When Zn(C2H5)2 adsorbed on Mo(110) precovered with 5.3 Br per nm² (1.12 nm² cell) is calculated with rev-vdW-DF2 (remark: this method missed its lab check on clean surfaces; the layer rearranges into a higher form than its reference, and a lower one may exist; an adsorbed state may be short-lived; it may split as it lands), the change in adsorbate binding energy from the clean surface (positive = weakened, negative = strengthened) is 0.53 eV.
When adsorbed CH3OH on Ir(111) bearing 1.9 preadsorbed 1,1,1,5,5,5-hexafluoroacetylacetonate (hfac) groups per nm² (1.61 nm² cell, hfac: hexafluoroacetylacetonate) is calculated with rev-vdW-DF2 (remark: this method missed its lab check on clean surfaces; the clean surface's cell may differ in width), the change in adsorbate binding energy from the clean surface (positive = weakened, negative = strengthened) is -0.21 eV.
We ran r2SCAN+rVV10//rev-vdW-DF2 on CH3(ads) on Ru(0001) at a preadsorbed p-cymene coverage of 0.6 nm⁻² (1.59 nm² cell, cymene: p-cymene) (remark: the same calculation in rev-vdW-DF2 missed its lab check on clean surfaces; the clean surface's cell may differ in width) and found that its change in adsorbate binding energy from the clean surface (positive = weakened, negative = strengthened) is 0.12 eV.